Calculated properties

According to transition-state theory on optB88-vdW//r2SCAN+rVV10, H2 adsorbed on a full inhibitor layer of methanesulfonic acid (bound by MeSO3H → CH3SO3* + ½ H2; 5.6 per nm²) on bare TiN(100) (1.78 nm² cell) (remark: r2SCAN+rVV10 missed its lab check on layers' densities and losses) has a common logarithm of k_des in s⁻¹ for the molecularly adsorbed species leaving intact at 150 °C of 12.7, a common logarithm of k_des in s⁻¹ for the molecularly adsorbed species leaving intact at 250 °C of 12.6, a common logarithm of k_des in s⁻¹ for the molecularly adsorbed species leaving intact at 350 °C of 12.6 and a common logarithm of k_des in s⁻¹ for the molecularly adsorbed species leaving intact at 450 °C of 12.6.
At the HSE06-D3(BJ)//r2SCAN+rVV10 level, the reaction HfCl4 → HfCl3* + Cl* at a full inhibitor layer of butanoic acid (bound by nPrCOOH + OH* → C4H7O2* + H2O; 5.0 per nm²) on a-HfO2 with a surface OH coverage of 6.7 per nm² (1.19 nm² surface unit cell) (remark: not checked against measurements; one patch of a glass that a learned potential made; the inhibitors move aside, over an unknown barrier; the top may be a constrained point on the way into the layer; the top of the way in, as none of the reaction's own was located) shows a saddle-point energy relative to the isolated reactants of 0.66 eV and a ΔETS, inhibited minus uninhibited surface, each at its best site of 3.03 eV.
According to rev-vdW-DF2//r2SCAN+rVV10, the reaction CoCp2 → C10H9Co* + H* (by C-H scission; CoCp2 = bis(cyclopentadienyl)cobalt) on bare Mo(110) (1.12 nm² cell) (remark: r2SCAN+rVV10 missed its lab check on barriers; crowded by its periodic images; the adsorbed molecule has a nearly broken bond) has an activation barrier from the adsorbed state of 0.51 eV.
According to optB88-vdW//r2SCAN+rVV10, dicarbonyl(cyclopentadienyl)(ethyl)ruthenium adsorbed on a full inhibitor layer of acetic acid (bound by AcOH + OH* → C2H3O2* + H2O; 3.4 per nm²), less one molecule per cell, on a-SiO2 with a surface OH coverage of 4.1 per nm² (1.45 nm² surface unit cell) (remark: not checked against measurements; one patch of a glass that a learned potential made; the slab has a lower form) has a non-dissociative adsorption energy (negative if bound) of -0.91 eV.
According to r2SCAN+rVV10, tetrakis(tert-butoxo)hafnium adsorbed on a full inhibitor layer of butanethiol (bound by BuSH → C4H9S* + ½ H2; 6.1 per nm²) on bare W(110) (1.48 nm² cell) has a shortest intermolecular H···H contact (molecule to inhibitor) of 2.30 Å, a vertical distance of the precursor's Hf above the undisturbed layer's highest heavy atom of 4.4 Å and a net Bader charge of the adsorbed molecule of 0.01 e.
According to transition-state theory on rev-vdW-DF2//r2SCAN+rVV10, the reaction [C4H9S]* + MoCl5 → Cl* + [C4H9S]MoCl4 at a full inhibitor layer of butanethiol (bound by BuSH + OH* → C4H9S* + H2O; 5.8 per nm²) on hydroxyl-covered hexagonal La2O3(0001) (OH coverage 10.0 nm⁻²) (supercell area 1.20 nm², p_gas = 10 Pa) (remark: not checked against measurements; a higher saddle may lie on the way; an unconfirmed saddle; other bonds change too; the slab has a lower form; the surface has many forms, and lower ones may exist; with estimated vibrations) has a log10(r_net / s⁻¹) per site at 250 °C, competing reactions neglected of -30.4, a log10(r_net / s⁻¹) per site at 400 °C, competing reactions neglected of -23.9 and a log10(r_net / s⁻¹) per site at 550 °C, competing reactions neglected of -19.8.
According to transition-state theory on r2SCAN+rVV10, the reaction MoCl5 → MoCl4* + Cl* at a full inhibitor layer of aniline (bound by aniline → C6H6N* + ½ H2; 3.7 per nm²), less one molecule per cell, on bare copper(110) (supercell area 1.08 nm², p_gas = 10 Pa) (remark: not checked against measurements; other bonds change too; the inhibitors move aside, over an unknown barrier; the product can fall back, so it assumes a further step that takes 1 s; with estimated vibrations) has a log10(r_net / s⁻¹) per site at 250 °C, competing reactions neglected of 1.0, a log10(r_net / s⁻¹) per site at 400 °C, competing reactions neglected of 0.9 and a log10(r_net / s⁻¹) per site at 550 °C, competing reactions neglected of 0.9.
According to HSE06-D3(BJ)//r2SCAN+rVV10, tricarbonyl(trimethylenemethane)ruthenium adsorbed on a full inhibitor layer of (dimethylamino)trimethylsilane (bound by SiMe3(NMe2) + H* → SiC3H9* + C2H7N; 3.3 per nm²) on Si0.5Ge0.5(100), with OH on each dimer's Si and H on its Ge, on alternate sides of the row (1.22 nm² cell) (remark: not checked against measurements; one random arrangement of the alloy) has a non-dissociative adsorption energy (negative if bound) of -0.48 eV.